{"formula": "ScTaIr2", "sg": "Cmmm", "xc": "r²SCAN", "enthalpy of formation [eV/atom]": -0.80}
{"formula": "Ti4As4TeSe3", "sg": "No. 5", "xc": "r²SCAN", "enthalpy of formation [eV/atom]": -0.92}
{"formula": "MgY4Se7", "sg": "Cm", "xc": "MACE-MPA-0 (machine-learned potential)", "enthalpy of formation [eV/atom]": -1.77}
{"formula": "LiScNiGe", "sg": "No. 216", "xc": "mBEEF", "enthalpy of formation [eV/atom]": -0.67}
{"formula": "ZrPt2Ge3", "sg": "No. 6", "xc": "HSE06", "enthalpy of formation [eV/atom]": -0.45}
{"formula": "ZrAuGe2", "sg": "No. 129", "xc": "r²SCAN", "enthalpy of formation [eV/atom]": -0.43}
{"formula": "PtCd2", "sg": "No. 63", "xc": "r²SCAN", "enthalpy of formation [eV/atom]": -0.28}
{"formula": "HfVB4", "sg": "No. 47", "case": "1:1 superlattice", "xc": "r²SCAN", "enthalpy of formation [eV/atom]": -0.85}
{"formula": "CdAlBiS", "sg": "R3m", "xc": "MS-PBEl", "enthalpy of formation [eV/atom]": -0.31}
{"formula": "Fr2PI5", "sg": "No. 107", "xc": "PBEsol", "enthalpy of formation [eV/atom]": -0.98}
{"formula": "Ti2NbIr", "sg": "No. 131", "xc": "SevenNet-l3i5 (machine-learned potential)", "enthalpy of formation [eV/atom]": -0.53}
{"formula": "Mg2TiAl", "sg": "No. 123", "xc": "HSE06", "enthalpy of formation [eV/atom]": -0.06}
{"formula": "Sc4ZrCu", "sg": "No. 123", "xc": "r²SCAN", "enthalpy of formation [eV/atom]": -0.07}
{"formula": "Cd5Hg3S8", "sg": "No. 156", "xc": "r²SCAN", "enthalpy of formation [eV/atom]": -0.60}
{"formula": "HfIrSi2", "sg": "Pmn21", "xc": "r²SCAN", "enthalpy of formation [eV/atom]": -0.67}
{"formula": "NaInTiF6", "sg": "No. 149", "xc": "r2SCAN+SOC", "enthalpy of formation [eV/atom]": -3.15}
{"formula": "LaAlSe2", "sg": "No. 31", "xc": "optB88-vdW", "remark": "doubtful: it includes the strain energy of another functional's geometry", "enthalpy of formation [eV/atom]": -1.43}
{"formula": "CdZn4Se4Te", "sg": "No. 8", "xc": "LDA", "enthalpy of formation [eV/atom]": -0.59}
{"formula": "SnGe4S2Se3", "sg": "No. 160", "xc": "PBEsol", "enthalpy of formation [eV/atom]": -0.29}
{"formula": "Cu5Pd", "sg": "No. 155", "xc": "PBEsol", "enthalpy of formation [eV/atom]": -0.04}
{"formula": "K3BO3", "sg": "No. 176", "xc": "r2SCAN+D3(BJ)-ATM", "remark": "doubtful: it includes the strain energy of another functional's geometry", "enthalpy of formation [eV/atom]": -2.10}
{"formula": "Zr3MoSi2", "sg": "No. 65", "xc": "r2SCAN+SOC", "remark": "doubtful: it includes the strain energy of another functional's geometry", "enthalpy of formation [eV/atom]": -0.52}
{"formula": "LaAu2Zn3", "sg": "No. 191", "xc": "HSE06", "remark": "doubtful: it includes the strain energy of another functional's geometry", "enthalpy of formation [eV/atom]": -0.54}
{"formula": "Ti6Fe4ZnIn", "sg": "No. 139", "xc": "AM05", "enthalpy of formation [eV/atom]": -0.34}
{"formula": "Pb2SnSTe2", "sg": "No. 164", "xc": "PBEsol", "enthalpy of formation [eV/atom]": -0.39}
{"formula": "Mg2Y3Sn", "sg": "No. 164", "xc": "r2SCAN+SOC", "enthalpy of formation [eV/atom]": -0.40}
{"formula": "VTaC", "sg": "No. 160", "xc": "LDA", "enthalpy of formation [eV/atom]": -0.45}
{"formula": "InGa2AlSb4", "sg": "No. 156", "xc": "r²SCAN", "enthalpy of formation [eV/atom]": -0.21}
{"formula": "MgZr2O5", "sg": "No. 63", "xc": "r²SCAN", "enthalpy of formation [eV/atom]": -3.50}
{"formula": "ZrTiSi", "sg": "P-62m", "xc": "r2SCAN+rVV10", "enthalpy of formation [eV/atom]": -0.87}
{"formula": "Zn2STe", "sg": "R3m", "xc": "HSE06", "enthalpy of formation [eV/atom]": -0.72}
{"formula": "Ta2V2Si4SbP3", "sg": "No. 107", "xc": "r²SCAN", "enthalpy of formation [eV/atom]": -0.43}